First-principles data

When PtAl₂ intermetallic in Fm-3m (fluorite structure, [100] tension at a constant hydrostatic pressure of 8 GPa, other stress components relaxed, stress and strain relative to the hydrostatic state) is calculated with r²SCAN (remark: past the first instability in r2SCAN), the enthalpy per atom at 25% tensile strain relative to zero strain is 241.1 meV/atom, the enthalpy per atom at 27.5% tensile strain relative to zero strain is 292.2 meV/atom, the enthalpy per atom at 30% tensile strain relative to zero strain is 348.5 meV/atom, the enthalpy per atom at 32.5% tensile strain relative to zero strain is 410.4 meV/atom, the enthalpy per atom at 35% tensile strain relative to zero strain is 477.9 meV/atom and the enthalpy per atom at 37.5% tensile strain relative to zero strain is 550.1 meV/atom.
We ran r²SCAN on Ru in Fm-3m (relaxed [111] tensile loading at a fixed hydrostatic pressure of 8 GPa, with the pressurized crystal as the stress and strain reference) and found that its enthalpy per atom at 1% tensile strain relative to zero strain is 2.6 meV/atom and its enthalpy per atom at 2.5% tensile strain relative to zero strain is 16.0 meV/atom.
When the zirconium nitride ZrN in Fm-3m (constant hydrostatic P = −2 GPa, tension ∥ [111], other σij relaxed, σ and ε referenced to the state under P alone) is calculated with r²SCAN (remark: past the first instability in r2SCAN), the enthalpy per atom at 50% tensile strain relative to zero strain is 2180.1 meV/atom.